At the DFT (r2SCAN) level, the Cr_{V} defect in a sheet of HfZrVS6 (1 of 4 replaced) shows a work function of 6.55 eV. At the r2SCAN+rVV10 level, a NiAs-type IrSn(110) slab (10.4 Å slab) shows a work function of 4.53 eV. At the DFT (PBEsol) level, a La3Ir2PtSn3(10-10) slab in P-62m, hexagonal (6.5 Å slab) shows a work function of 2.64 eV. According to N12, a Ba2Ag(110) slab in I4/mmm, tetragonal (11.5 Å slab) has a work function of 2.08 eV. According to HSEsol, a (100) thin film of Hf2IrCo2 (roughly 10 angstroms thick, using the ordered phase's crystallographic axes, outermost cobalt atoms replaced by ruthenium) has a work function of 3.74 eV. At the DFT (r2SCAN) level, a (110) film of NbCu2 (about 10 Å thick ({100} on the underlying cubic axes), with Ag for the outermost Cu) shows a work function of 4.57 eV. At the WC level, an Ir2AuZn3(110) slab in P4/mmm, tetragonal (8.7 Å slab) shows a work function of 5.10 eV. According to HISS, an ordered Sn0.5Ge3.5C(100) slab in I-4m2, tetragonal (5.6 Å slab) (remark: doubtful: the cells may differ in a second way, such as a distortion that only some of them made, so their differences needn't come from the stated change) has a work function of 5.04 eV. According to DFT (PBEsol), an YRhPdIn(110) slab in F-43m, cubic (7.0 Å slab) has a work function of 3.79 eV. At the DFT (LDA) level, a UBi2(100) slab in P4/nmm, tetragonal (11.0 Å slab) (remark: not the ground state; doubtful: the cells may differ in a second way, such as a distortion that only some of them made, so their differences needn't come from the stated change) shows a work function of 4.11 eV. According to hybrid DFT (HSE06), a CaScBi2(10-10) slab in R-3m, rhombohedral (12.2 Å slab) has a work function of 3.18 eV. At the DFT (PBEsol) level, the (110) surface of SrSn4 in Cmcm (13.7 Å film) shows a work function of 3.38 eV. At the DFT (r2SCAN) level, a VWGe4(110) slab in C2/m, monoclinic (6.1 Å slab) shows a work function of 4.78 eV. At the DFT (PBEsol) level, a (100) film of V5GaAl2 (about 9 Å thick ({110} on the underlying tetragonal axes)) shows a work function of 4.52 eV. According to DFT (PBEsol), a CaGa4(100) slab in I4/mmm, tetragonal (8.6 Å slab) has a work function of 4.02 eV. At the r2SCAN+D4 level, a Cu2In(001) slab in Cmcm, orthorhombic (8.5 Å slab) shows a work function of 4.47 eV. According to HISS, an Y5PdIn4(110) slab in P4/mmm, tetragonal (5.0 Å slab) has a work function of 3.27 eV. According to WC, a Mn2Ga2Si(0001) slab in P-3m1, trigonal (14.9 Å slab) has a work function of 4.41 eV. At the DFT (PBEsol) level, an InGa4Al(100) slab in C2/m, monoclinic (6.8 Å slab) shows a work function of 4.21 eV. At the vdW-DF3-opt1 level, an Au2Cu(10-10) slab in P-62m, hexagonal (6.5 Å slab) shows a work function of 5.30 eV. At the hybrid DFT (HSE06) level, the (100) surface of HfZrCN in I-4m2 (4.6 Å film) shows a work function of 2.35 eV. At the hybrid DFT (HSE06) level, a TiRhZn(11-20) slab in P-3m1, trigonal (6.5 Å slab) shows a work function of 4.31 eV. According to DFT (r2SCAN), a freestanding sheet of CuZnBi has a work function of 4.04 eV. According to DFT (PBEsol), a Fe5Pt4Pd(110) slab in P2/m, monoclinic (6.9 Å slab) has a work function of 4.83 eV. At the HISS+SOC level, a (010) thin film of TaWMo2 (roughly 9 angstroms thick, using the ordered phase's crystallographic axes, outermost molybdenum atoms replaced by ruthenium) shows a work function of 4.73 eV. At the DFT (PBEsol) level, a HfZr2(10-10) slab in P6/mmm, hexagonal (8.6 Å slab) shows a work function of 3.44 eV. According to DFT (PBEsol), a (110) thin film of Y2NiIn (with a thickness of about 7 Å, orientation given in the ordered crystal's own axes) has a work function of 3.44 eV. At the PBEsol+SOC level, a (10-10) thin film of La6GaSn2 (roughly 7 angstroms thick, using the ordered phase's crystallographic axes, outermost lanthanum atoms replaced by cerium) shows a work function of 3.02 eV. At the HSE12 level, a (100) thin film of CaPdBi (with a thickness of about 11 Å, orientation given in the ordered crystal's own axes) shows a work function of 3.92 eV. At the DFT (PBEsol) level, a Hf5CN4(100) slab in C2/m, monoclinic (13.9 Å slab) shows a work function of 3.99 eV. According to DFT (r2SCAN), a TiNbNi(010) slab in Ima2, orthorhombic (9.1 Å slab) has a work function of 3.50 eV. According to optPBE-vdW, a (110) thin film of Mg2YAg (ca. 7 Å thick) has a work function of 3.73 eV.